Computed values

Within r2SCAN, SrPdAl2 intermetallic [#63] is found to have an elastic stiffness C11 of 135 GPa, an elastic stiffness C12 of 27.4 GPa, an elastic stiffness C13 of 51.3 GPa, an elastic stiffness C22 of 73.2 GPa, an elastic stiffness C23 of 31.0 GPa and an elastic stiffness C33 of 112 GPa.
MgHfPt2Bi2 intermetallic [#122] was studied in r2SCAN, where its elastic stiffness C11 equals 159 GPa, its elastic stiffness C12 equals 83.3 GPa, its elastic stiffness C13 equals 81.2 GPa, its elastic stiffness C33 equals 163 GPa, its elastic stiffness C44 equals 45.8 GPa and its elastic stiffness C66 equals 41.8 GPa.
silver gallium aluminum selenide (Ag3Ga2AlSe6) [#82] was studied in r2SCAN, where its elastic stiffness C11 equals 77.2 GPa, its elastic stiffness C12 equals 50.5 GPa, its elastic stiffness C13 equals 50.0 GPa, its elastic stiffness C33 equals 66.4 GPa, its elastic stiffness C44 equals 20.5 GPa and its elastic stiffness C66 equals 26.8 GPa.
Sc2TaCo3 intermetallic [#65] was studied in r2SCAN, where its elastic stiffness C44 equals 79.7 GPa, its elastic stiffness C55 equals 77.2 GPa and its elastic stiffness C66 equals 85.6 GPa.